First-principles data

Q: What does r²SCAN give for ScP2O7 in P2_1?
A: The compression modulus is 56 GPa.

Q: What does r²SCAN give for Ag8Ga in I4/mmm?
A: The compression modulus is 102 GPa.